The initial uptake of MoCl5 after the inhibitor 3-hexyne (100 Pa; a full layer wherever it stays) on bare molybdenum(110) versus amorphous HfO2, OH coverage 6.7 nm⁻² (10 Pa precursor partial pressure) was studied in transition-state theory on optB88-vdW//r2SCAN+rVV10 (no better than guessing on published processes) (remark: r2SCAN+rVV10 missed its lab check on sticking probabilities; first steps on ideal surfaces, not a film's selectivity; one patch of a glass that a learned potential made; this approach missed its lab check on selectivity; uptake on HfO2 may be too high; uptake on Mo(110) is rough), where its orders of magnitude by which uptake on Mo(110) is faster than on HfO2 at 250 °C equals -0.8.